DFT results

amorphous InGaZnO4 (cooled at 270 K/ps), In atom (bonded to 6 O; 2.80 Å from the defect) at interstitial H (charge -1; as H on metal; nearest metals Ga at 1.7 Å, Ga at 1.8 Å, Ga at 2.5 Å, In at 2.8 Å and Ga at 3.2 Å)
functional: HSE06 on r2SCAN geometries
remark: such values missed their lab check, which had only other elements; a learned potential made the glass; usually not the lowest form at this charge; includes a lasting rearrangement of the glass
¹¹⁵In quadrupolar coupling constant C_Q: 182 MHz